Computed values

We ran r²SCAN on a substitutional Zn impurity at the Al site in B3 aluminum arsenide and found that its shortest Zn–As separation, defect charge 0 is 2.39 Å and its zinc displacement from the lattice site in the 0 charge state is 0.22 Å.